DFT results

* Cs2AgCl (P4/mmm): r2SCAN energy of formation -1.06 eV/atom
* Cr$_{3}$BN (Cmcm, orthorhombic): PBEsol density 6.82 g/cm³, states at Fermi level 0.87 per eV per atom
* GaCdCuS$_{3}$ (Cm, monoclinic): r2SCAN energy of formation -0.72 eV/atom
* Lu$_{3}$Si$_{5}$ (P$\bar{6}$2m, hexagonal): r2SCAN share of sunlight that a flat surface absorbs 42 %, plasmonic quality −ε1/ε2 at 633 nm 0.00, reflectance at 633 nm 55 %, transmittance of daylight through a film 10 nm thick 16 %
* BiOAt (Pnma, orthorhombic): HSE06 calculated band gap 2.04 eV
* TlPtNa (F$\bar{4}$3m, cubic): r2SCAN volume 23.6 Å³/atom
* OsTh$_{2}$Ge$_{2}$ (C2/m, monoclinic): r2SCAN net moment 0.00 μB/atom
* CuYBaAs$_{2}$ (R3m, rhombohedral), element: As: r2SCAN, initial state alone mean initial-state estimate of the As 3d5/2 binding energy 39.94 eV, range of the initial-state estimates of As 3d5/2 over the sites 1.47 eV
* Th$_{2}$CeO$_{6}$ (P$\bar{3}$m1, trigonal): r2SCAN+rVV10 energy of formation -4.08 eV/atom
* Zr$_{2}$Cd$_{5}$S$_{4}$Cl$_{10}$ (P2, monoclinic): a calculation of effective masses (r2SCAN on HSE06+D3's structure, without spin-orbit coupling) (remark: or more) electron mass in the heaviest direction 50 mₑ, hole mass in the heaviest direction 50 mₑ
* LiAcSb2 (P4/nmm): r2SCAN+rVV10 net moment 0.00 μB/atom
* NaSnP (R3m): r2SCAN static permittivity 14.2
* Li2Zn2Ga3P5 (I-4m2): r2SCAN+rVV10 volume 17.7 Å³/atom
* WPb$_{2}$O$_{5}$ (Cc, monoclinic): PBEsol energy of formation -1.73 eV/atom
* SiH (Pnma): HSE06 calculated band gap 2.09 eV
* Mg$_{3}$P$_{2}$ (P$\bar{3}$m1, trigonal): r2SCAN+rVV10 (remark: without LO-TO splitting) top optical phonon 348 cm-1